Calculated properties

Formula  Case  Method  Remark  Stable charge state at the VBM of amorphous La2O3 [e]  q(EF = E_CBM), a-La2O3 [e]
oxygen-vacancy–sulfur complex near the interface of an amorphous La2O3 film on amorphous SiO2  1.8 Å into the amorphous La2O3 from interface 1  DFT-HSE06  one site in one model; shallow levels aren't counted; the passivant doesn't stay bonded at the defect; the defect moves or rebonds away from this site; includes a wider rearrangement of the stack; a more oxidized form may be more stable; its depth differs with its charge  6  0.00
an O vacancy near the interface of amorphous La2O3 on amorphous HfO2  0.5 Å into the amorphous HfO2 from interface 1  DFT-HSE06  one site in one model; shallow levels aren't counted; a lower structure may be missing  2  -2